compound	space group	theory	result
BaSr4InAl5	P-6m2	r²SCAN	local magnetic moment on Ba 0.03 Bohr magnetons; local magnetic moment on In 0.10 Bohr magnetons
Mg2MnIn3S8	C2/m	r²SCAN	local magnetic moment on Mn 3.78 Bohr magnetons
HfVSe4	P2/m	r²SCAN+rVV10	local magnetic moment on V 1.39 Bohr magnetons
NaScPuCl6	P-31c	r²SCAN+rVV10	local magnetic moment on Sc 0.28 Bohr magnetons; local magnetic moment on Pu 5.13 Bohr magnetons